Calculated properties

MACE-MPA-0 (machine-learned potential) run on hexagonal Y₃Ir₂NiAl₃(101̄0) surface [No. 189], slab thickness = 17.9 Å finished: surface energy σ = 1.36 J/m²
hybrid DFT (HSE06) run on tetragonal Hf₂Al(100) surface [No. 140], slab thickness = 10.1 Å (remark: doubtful: it includes the strain energy of another functional's geometry) finished: surface energy σ = 2.20 J/m²
r2SCAN+D3(BJ)-ATM run on KAg2 [P63/mmc], (10-10) surface, 14.9 Å film (remark: doubtful: it includes the strain energy of another functional's geometry) finished: surface energy σ = 0.47 J/m²
hybrid DFT (HSE06) run on Pb3CdS4 [Imm2], (100) surface, 10.1 Å film finished: surface energy σ = 0.43 J/m²
DFT (r2SCAN) run on orthorhombic Al₂VO₅(010) surface [No. 63], slab thickness = 9.3 Å finished: surface energy σ = 1.18 J/m²
DFT (PBEsol) run on tetragonal Cs₂PdHgCl₆(100) surface [No. 139], slab thickness = 11.1 Å finished: surface energy σ = 0.17 J/m²
r2SCAN+rVV10 run on cubic Co₂ZnSi(110) surface [No. 225], slab thickness = 7.9 Å (remark: doubtful: it includes the strain energy of another functional's geometry) finished: surface energy σ = 2.18 J/m²
DFT (r2SCAN) run on tetragonal Hf₅Co₄Pd(101) surface [No. 123], slab thickness = 9.2 Å finished: surface energy σ = 2.46 J/m²